DFT results

B3LYP-D4/C-PCM with no outer waters gives [Hf(C5HF6O2)(OH)3(H2O)]⁰(aq) (distorted octahedral, singlet, ligand bound by 2 carbonyl O; ligand, in any protonation state: hexafluoroacetylacetonate) a shortest bond length from Hf to the ligand's carbonyl O of 2.218 Å, a longest bond length from Hf to the ligand's carbonyl O of 2.254 Å, a d_min(Hf–OH) of 1.993 Å, a greatest hafnium–oxygen distance to coordinated OH⁻ of 2.003 Å and a distance between hafnium and the coordinated water oxygen of 2.336 Å.